With r2SCAN+rVV10, we obtain for a free-standing (100) film of 4 cation layers cut from polar orthorhombic (Pca21) ZrO2 (polar axis c, in-plane lattice relaxed, with areas as cut, bare) (remark: not checked against measurements; the k-mesh can miss a band edge) an electron affinity χ referenced to the bulk CBM on the side with the higher vacuum level of 3.89 eV and a bulk-referenced electron affinity (lower-vacuum-level side) of 3.50 eV.
With one-shot HSE06 on r2SCAN+rVV10 orbitals and geometries, we obtain for a vacuum-separated Hf0.5Zr0.5O2 (001) slab containing 6 cation layers and constructed from the monoclinic structure (space group P21/c) (Hf and Zr in alternate planes, with 2 HF taken up on each face per 27 Å² cell) (remark: not checked against measurements; sensitive to the arrangement of H; the k-mesh can miss a band edge) an electron affinity χ referenced to the bulk CBM on the side with the higher vacuum level of 3.22 eV and a bulk-referenced electron affinity (lower-vacuum-level side) of 1.97 eV.
Calculations on a vacuum-separated HfO2 (011) slab containing 8 cation layers and constructed from the monoclinic structure (space group P21/c) (at -1.5% biaxial strain, bare) with r2SCAN+rVV10 (remark: not checked against measurements; the k-mesh can miss a band edge) yield a bulk-referenced electron affinity (average of the two surfaces) of 2.56 eV.